1. the reaction SiBrI2* → SiI2* + Br* on Si-terminated Mo5Si3(110): rev-vdW-DF2 (remark: this method missed its lab check; further bonds break past the saddle) forward activation barrier from the adsorbed reactant 0.11 eV
2. bilayer of MoSiGeN4 (N-Si-N-Mo-N-Ge-N from the bottom) sliding from AbBcBbA BaAcAaB to AbBcBbA CbBaBbC stacking, stacking listed bottom to top, anions in uppercase: r2SCAN+rVV10 in-plane lattice constant held at the single-layer value 2.942 Å